Simulation summary

compound & symmetry & functional & single-crystal elastic constant C44 [GPa] & single-crystal elastic constant C55 [GPa] & single-crystal elastic constant C66 [GPa] \\
\hline
Ca3Al2As4 & Pnnm & r²SCAN & 50.7 & 40.2 & 29.4 \\